- Ga$_2$O$_3$ with an amorphous structure, H atom (of a hydroxyl; nearest O at 0.976 and 2.17 Å; its O has Ga at 1.88 Å (which has 4 O), Ga at 1.94 Å (5 O)) at interstitial H (charge +1; as a hydroxyl; nearest metals Ga at 2.4 Å, Ga at 2.5 Å, Ga at 3.0 Å, Ga at 3.1 Å and Ga at 3.2 Å): HSE06 on r2SCAN geometries (remark: such values missed their lab check, which had only other elements; a learned potential made the glass) C_Q(²H) 0.264 MHz, η$_Q$ 0.09
- surface reaction CH$_3$CH$_2$OH_ads → CH$_3$CHOH_ads + H_ads on Mo(110) with 10.7 × 10¹⁴ cm⁻² of preadsorbed CO, surface cell area 1.12 nm²: harmonic transition-state theory on rev-vdW-DF2 (remark: this method missed its lab check on clean surfaces' barriers) log10 k$_f$(200 °C) in s⁻¹ 1.9, log10 k$_f$(300 °C) in s⁻¹ 3.8, log10 k$_f$(400 °C) in s⁻¹ 5.1, log10 of the probability of reaction per impinging gas molecule at 300 °C, provided the layer does not block it -10.6